[r²SCAN] TaMo15 in Pm-3m: density of states within about 0.4 eV of the Fermi level = 0.565 states/eV per atom
[HSE06] Rh-Co-Ni-Ga compound RhCo3Ni2Ga6 in No. 139: density of states within about 0.4 eV of the Fermi level = 0.216 states/eV per atom, spin polarisation near the Fermi level = 0.98 %, largest spin moment on one atom = 1.642 μB
[vdW-DF2] Pd3Ni3Ag2AuIn6 in No. 146: density of states within about 0.4 eV of the Fermi level = 0.475 states/eV per atom
[HSE06+D3(BJ)] SmS2 in Pbcm: density of states within about 0.4 eV of the Fermi level = 0.368 states/eV per atom, spin polarisation near the Fermi level = 41.07 %, largest spin moment on one atom = 5.036 μB
[HSE06] indium titanium tin oxide In3TiSn2O6 in No. 12, C2/m ordered phase, 56% dissimilar pairs: density of states within about 0.4 eV of the Fermi level = 0.097 states/eV per atom
[HSE06] Ni-Cu-Al compound NiCu3Al8 in No. 21, at 12 GPa: density of states within about 0.4 eV of the Fermi level = 0.275 states/eV per atom
[PBEsol] Sn13C in I-4m2, at 4 GPa: density of states within about 0.4 eV of the Fermi level = 0.200 states/eV per atom
[LDA] CuAu-I-type MnNi: density of states within about 0.4 eV of the Fermi level = 1.086 states/eV per atom, largest spin moment on one atom = 2.890 μB